Within ωB97X, Ti2SiGeO8 (space group I-4m2) is found to have a calculated minimum direct band gap of 9.582 eV and a median optical transition energy of 13.75 eV.